Computed values

| Compound | Space group | System | Theory | Remark | Result |
|---|---|---|---|---|---|
| silicon cluster SiH2(SiH3)-H: Si-H cleavage by acid hydrolysis with aqueous H3O⁺ | - | 3 more waters included explicitly, 1 mol dm⁻³ etchant, proceeds directly with no adduct | DLPNO-CCSD(T)/CBS//B3LYP-D4 plus ωB97M-V/SMD solvation | this method missed its lab check; probably too high, as the hydronium must stay beside the bond | ΔG‡ at 25 °C (maximum rise in G from the reactants or any prior minimum) 142.7 kJ/mol; common logarithm of the transition-state theory (TST) rate per bond per second in 1 molar etchant at 25 °C -12.2 |
| near-interfacial H_i defect in an a-HfO2/a-Al2O3 stack | - | 1.0 Å inside a-Al2O3 from interface 1, coordinated by 1 O (q = +1) or by 1 Al and 1 Hf (q = -1) | DFT-HSE06 | one site in one model; this method missed its lab check | (+1/-1) charge transition level above the VBM of amorphous HfO2 3.73 eV; trap depth below the conduction band of amorphous HfO2, +1/-1 transition 1.82 eV; (+1/-1) charge transition level above the VBM of amorphous Al2O3 3.85 eV; trap depth below the conduction band of amorphous Al2O3, +1/-1 transition 1.59 eV |
| MoN | Pnma | Fe-on-Mo substitution | PBEsol on r2SCAN geometries | not checked against measurements; the perfect host can distort, which makes this less sure | Fe impurity formation energy, referenced to bulk Fe and bulk Mo 1.21 eV |
| reaction Ir(cod)(Cp)* + H* → Ir(cod)* + CpH* on Ir(211) precovered with 5.5 H per nm² | - | 1.82 nm² cell, cod: 1,5-cyclooctadiene | harmonic transition-state theory on r2SCAN+rVV10//rev-vdW-DF2 | the same calculation in rev-vdW-DF2 missed its lab check on clean surfaces' barriers; an adsorbate's ring lies on the surface, and has nearly left its metal; the barrier may be far too high, as the path may not begin at the reactant's lowest pose; the path may rise further; the barrier may be too low, as DFT didn't follow the whole path; only an estimate, as no saddle converged; may be too fast, as any rise to the separated fragments isn't counted | log10 of the forward rate constant in s⁻¹ at 200 °C, per site at unit coverages -6.7; log10 of the forward rate constant in s⁻¹ at 300 °C, per site at unit coverages -3.2; log10 of the forward rate constant in s⁻¹ at 400 °C, per site at unit coverages -0.6 |
| interstitial Pd in amorphous Si3N4 | - | in the 0 charge state, mean over the most stable site of each cell | HSE06 on r2SCAN geometries | not checked against measurements; a learned potential made the glass; the guest binds to a flaw of the glass in some cells; the glass settled further in some cells | solution energy relative to an isolated Pd atom -2.08 eV |
| hydroxylated hexagonal La2O3(0001) (10.0 OH/nm²) | - | O atom (bonded to H and C, and to La of the surface; donating an H bond to O) of intact adsorbed MeOH, surface coverage 0.83 nm⁻² | r2SCAN on r2SCAN+rVV10 geometries | one of several forms of this termination; the surface is metastable, as it has a lower form; a bond of the surface opens; a little less sure, as it converged slowly | Bader charge on O in the core-hole state, including the charge of the hole -0.75 e; increase in the adsorbate's Bader electron population with the core hole (an overestimate of the charge transfer) 0.18 |
| *N2H4 → *NH2NH + *H over Pt(111) | - | - | harmonic transition-state theory on r2SCAN+rVV10//rev-vdW-DF2 | the same calculation in rev-vdW-DF2 missed its lab check on barriers | log10 k_fwd (s⁻¹) at 200 °C 5.5; log10 k_fwd (s⁻¹) at 300 °C 6.6; log10 k_fwd (s⁻¹) at 400 °C 7.4; log10(k_rev/s⁻¹) at 300 °C, per site at unit coverages 4.4; log10 of the reaction probability per incident gas molecule at 300 °C 0.0 |
| non-crystalline In–Ga–Zn oxide with [In]:[Ga]:[Zn] = 3:1:1 | - | Ga atom (neighbours O at 1.80, 1.80, 1.84 and 1.88 Å; nearest metal Ga at 2.92 Å; 2.58 Å from the defect) at interstitial H (charge +1; as a hydroxyl; nearest metals In at 2.5 Å, Ga at 2.6 Å, Zn at 2.6 Å, In at 2.6 Å and In at 2.7 Å) | HSE06 on r2SCAN geometries | such values missed their lab check; a learned potential made the glass | ⁷¹Ga C_Q -27.8 MHz; EFG asymmetry parameter η 0.65 |